DFT results

Q: What does DFT-r2SCAN give for a single antimony impurity atom in MnP-type nickel monosilicide (Pnma)?
A: The E_sol(Sb) is 1.35 eV, the heat of solution of antimony at its solubility limit is 1.35 eV, the volume change per Sb solute atom is 10.0 Å³ and the enthalpy of solution at saturation relative to that from the pure element is 0.00 eV.

Task: estimate the DFT-r2SCAN result for a dilute Sb solute in CrSi (P4/nmm).
Answer: E_sol(Sb) 2.47 eV, heat of solution of antimony at its solubility limit 2.62 eV, volume change per Sb solute atom 10.1 Å³ and enthalpy of solution at saturation relative to that from the pure element 0.15 eV

Q: What does DFT-r2SCAN give for a single antimony impurity atom in B20 cobalt monosilicide?
A: The E_sol(Sb) is 2.02 eV, the heat of solution of antimony at its solubility limit is 2.21 eV, the volume change per Sb solute atom is 9.6 Å³ and the enthalpy of solution at saturation relative to that from the pure element is 0.19 eV.

Task: estimate the DFT-r2SCAN result for a dilute Sb solute in FeSi (Pm-3m).
Answer: E_sol(Sb) 3.82 eV, heat of solution of antimony at its solubility limit 3.82 eV, volume change per Sb solute atom 11.3 Å³ and enthalpy of solution at saturation relative to that from the pure element 0.00 eV